DFT results

Within PBE0-D3(BJ), the gas-phase reaction AlCl2(SMe) → AlCl2 + SMe is found to have a length of the Al-S bond to the dissociating ligand before dissociation of 2.150 Å, a total WMBO to the leaving ligand of 1.07, a compliance-based force constant of the bond that breaks of 245 N/m, a q$_{Bader}$(leaving ligand) in the reactant of -0.72 e and an electronic bond dissociation energy without fragment relaxation of 367 kJ mol⁻¹.

Within PBE0-D3(BJ), the gas-phase reaction AlH2(SH) → AlH2 + SH is found to have a length of the Al-S bond to the dissociating ligand before dissociation of 2.181 Å, a total WMBO to the leaving ligand of 1.12, a compliance-based force constant of the bond that breaks of 222 N/m, a q$_{Bader}$(leaving ligand) in the reactant of -0.77 e and an electronic bond dissociation energy without fragment relaxation of 408 kJ mol⁻¹.

Within PBE0-D3(BJ), the gas-phase reaction AlMe2(StBu) → AlMe2 + StBu is found to have a length of the Al-S bond to the dissociating ligand before dissociation of 2.186 Å, a total WMBO to the leaving ligand of 1.09, a compliance-based force constant of the bond that breaks of 210 N/m, a q$_{Bader}$(leaving ligand) in the reactant of -0.78 e and an electronic bond dissociation energy without fragment relaxation of 387 kJ mol⁻¹.

the gas-phase reaction AlMe3(SMe2) → AlMe3 + Me2S was studied in PBE0-D3(BJ), where its length of the Al-S bond to the dissociating ligand before dissociation equals 2.493 Å, its total WMBO to the leaving ligand equals 0.45, its compliance-based force constant of the bond that breaks equals 58 N/m, its q$_{Bader}$(leaving ligand) in the reactant equals 0.02 e and its electronic bond dissociation energy without fragment relaxation equals 98 kJ mol⁻¹.

the gas-phase reaction AlCl2(StBu) → AlCl2 + StBu was studied in PBE0-D3(BJ), where its length of the Al-S bond to the dissociating ligand before dissociation equals 2.148 Å, its total WMBO to the leaving ligand equals 1.10, its compliance-based force constant of the bond that breaks equals 241 N/m, its q$_{Bader}$(leaving ligand) in the reactant equals -0.71 e and its electronic bond dissociation energy without fragment relaxation equals 372 kJ mol⁻¹.